Simulation summary

cleavage of chlorine from surface-bound TiCl₄, with TiCl₃ and Cl both staying adsorbed, on C54-TiSi₂(111) terminated by silicon / RPBE//rev-vdW-DF2 (remark: this method puts whole depositions too far uphill) / ΔrE for separately adsorbed species -0.40 eV
one H substituting for O in amorphous In-Ga-Zn oxide (In:Ga:Zn = 10:1:1) / r²SCAN (remark: a learned potential made the glass; not checked against measurements; in r2SCAN it would probably ionise first at some sites) / σ(Em,min) over sites, metal-bound H → OH, q = +1 0.30 eV / standard deviation over sites of the lowest single-hop migration barrier for H moving between metal atoms, charge state +1 0.49 eV
rammelsbergite (NiAs₂), r2SCAN structure, axes c < a < b / r2SCAN+SOC / average carrier speed at the Fermi level 5.55 ×10⁵ m/s
an isolated pair of neutral K atoms, lowest electronic state found / scalar-relativistic r2SCAN / HOMO eigenvalue at an interatomic distance of 1.1 Å -2.70 eV / HOMO eigenvalue at an interatomic distance of 1.2 Å -3.22 eV / HOMO eigenvalue at an interatomic distance of 1.3 Å -3.15 eV / HOMO eigenvalue at an interatomic distance of 1.4 Å -2.99 eV / HOMO eigenvalue at an interatomic distance of 1.5 Å -2.92 eV / HOMO eigenvalue at an interatomic distance of 1.6 Å -2.89 eV
SiOH adsorbed on Mo/Si-terminated tetragonal MoSi2(110) / optB88-vdW//rev-vdW-DF2 (remark: the same calculation in rev-vdW-DF2 missed its lab check) / reaction energy to form it from the gases H₂O, SiH₄ and H₂ -1.31 eV
the reaction IrCp(CO)* → Ir(Cp)* + CO* on Ir(111) / r2SCAN+rVV10//rev-vdW-DF2 (remark: the same calculation in rev-vdW-DF2 missed its lab check) / reaction barrier measured from the adsorbed reactant 0.03 eV
aqueous [ZrCl3(OH)2(H2O)]⁻, octahedral, singlet / B3LYP-D4/C-PCM with no outer waters / highest harmonic vibrational frequency 3840 1/cm
gas-phase reaction SnMe3(nPr) → SnHMe3 + propene / ωB97M-V//PBE0-D3(BJ) (remark: not checked against measurements) / reaction enthalpy at 298 K 96.4 kJ/mol / ΔG (298 K, 1 bar) 49 kJ/mol / ΔG (500 K, 1 bar) 15 kJ/mol / ΔG (700 K, 1 bar) -19 kJ/mol